Calculations on NiAs-type nickel(II) selenide with r2SCAN linear response (remark: above the gap, and may be far too high) yield a magnon band width W_mag (linear-response method) of 339 meV.
With r2SCAN+U linear response, we obtain for Ac2NiMnO6 (R-3) (transition: Curie) a magnon band width W_mag (linear-response method) of 265 meV.
When CoO (MgO type, Fm-3m) is measured, the Curie-Weiss temperature is -330 K. With r2SCAN linear response, we obtain for zinc blende cobalt monoxide a magnon band width W_mag (linear-response method) of 65 meV, a Weiss constant θ from linear-response Jij of -568 K, a magnon velocity vm calculated by the linear-response method of 19.0 km/s and a molecular-field Néel point from a linear-response calculation of 159 K.
With r2SCAN+U linear response, we obtain for SrCa2CuFe2O7 (P4/mmm) (transition: Néel) (remark: above the gap, and may be far too high) a magnon band width W_mag (linear-response method) of 589 meV.
With r2SCAN linear response, we obtain for BaCuO2 (I41/amd) a magnon band width W_mag (linear-response method) of 462 meV, a Weiss constant θ from linear-response Jij of -358 K, a magnon velocity vm calculated by the linear-response method of 184.8 km/s and a molecular-field Néel point from a linear-response calculation of 453 K.
With r2SCAN linear response, we obtain for SrNd2Cu2O6 (I4/mmm) a magnon band width W_mag (linear-response method) of 550 meV, a Weiss constant θ from linear-response Jij of -289 K, a magnon velocity vm calculated by the linear-response method of 183.0 km/s and a molecular-field Néel point from a linear-response calculation of 472 K.